Computed values

an isolated Mg atom on a single WSe2 layer was studied in r²SCAN+rVV10, where its distance to the closest Se atom at the transition state for the easiest surface hop equals 3.28 Å, its saddle-point height over the outermost atom of the clean surface, lowest-energy hopping path equals 2.81 Å, its net atomic charge from Bader analysis at the saddle of the easiest hop equals 0.29 e and its Hirshfeld spin moment (absolute value) of the diffusing adatom at the top of the lowest hopping barrier equals 0.00 μ_B.